First-principles data

With GGA-PBEsol, we obtain for a platinum atom occupying a nickel lattice site (site 2 of 3) in Ba$_{6}$Ni$_{5}$O$_{15}$ (#155) (site fraction 1/5) a net spin moment of the cell of 2 μB and a largest spin moment on one atom of 1.458 μB. Calculations on a (11$\bar{2}$0)-oriented Mg$_{3}$Pd surface (#194) (thickness t = 4.6 Å) with GGA-PBEsol (remark: doubtful) yield a density of states within about 0.2 eV of the Fermi level of 0.449 states/eV per atom. With r²SCAN, we obtain for a (11$\bar{2}$0)-oriented Ba$_{2}$TlPCl$_{2}$ surface (#187) (thickness t = 4.4 Å) a mean distance to the nearest neighbour of 3.012 Å, a distance between the film's outermost nuclei of 2.427 Å and a shortest distance between two atoms of 2.997 Å. Calculations on a tungsten atom occupying an aluminum lattice site in Ti$_{2}$AlC MAX phase (#194) (site fraction 1/8) with mTASK yield a density of states within about 0.4 eV of the Fermi level of 0.475 states/eV per atom.